DFT results

- reaction Ru(C6H6)(chd)* → Ru(cyclo[CH2CHCHCHCHCH])(C6H6)* + H* on Ru(0001) precovered with 7.5 NH per nm², 1.59 nm² cell, chd: 1,3-cyclohexadiene: RPBE//rev-vdW-DF2 (remark: it binds differently on the clean surface) change in transition-state energy from the clean surface, with both energies relative to the gas 0.65 eV
- decomposition of CH3OH* to CH2OH* + H* over Mo(110) in the presence of coadsorbed cyclopentadienyl (Cp) at 2.3 nm⁻², surface cell area 1.75 nm²: optB88-vdW//rev-vdW-DF2 (remark: the same calculation in rev-vdW-DF2 missed its lab check on clean surfaces' barriers; the clean surface's cell may differ in width) change in transition-state energy from the clean surface, with both energies relative to the gas 0.13 eV
- the reaction O2* → 2 O* on Rh(111) precovered with 3.0 CH2CHCH2 per nm², 1.01 nm² cell: r2SCAN+rVV10//rev-vdW-DF2 (remark: the same calculation in rev-vdW-DF2 missed its lab check on clean surfaces' barriers; the slab's lower magnetic state isn't used; the clean surface's value is doubtful) change in transition-state energy from the clean surface, with both energies relative to the gas -0.21 eV